Simulation summary

## gaseous GeH3(OiPr), name: isopropoxygermane
binary-encounter-Bethe (BEB) theory on G0W0 levels//ωB97X-D3(BJ) results
remark: not checked against measurements
total electron impact ionisation cross-section at 100 eV: 14.5 Å²
total electron impact ionisation cross-section at 200 eV: 11.4 Å²
total electron impact ionisation cross-section at 500 eV: 6.67 Å²
total electron impact ionisation cross-section at 1000 eV: 4.03 Å²

## gaseous OSiMe3, name: trimethylsiloxyl radical
binary-encounter-Bethe (BEB) theory on G0W0 levels//ωB97X-D3(BJ) results
remark: not checked against measurements
total electron impact ionisation cross-section at 100 eV: 13.7 Å²
total electron impact ionisation cross-section at 200 eV: 10.8 Å²
total electron impact ionisation cross-section at 500 eV: 6.33 Å²
total electron impact ionisation cross-section at 1000 eV: 3.83 Å²